crystal	space group	theory	remark	RPBE adsorption energy difference ΔE_C − ΔE_CH<sub>3</sub> [eV]
hexagonal Al<sub>12</sub>Pt<sub>7</sub>Y<sub>2</sub>	P-6	RPBE	+2.31 eV on another face	2.02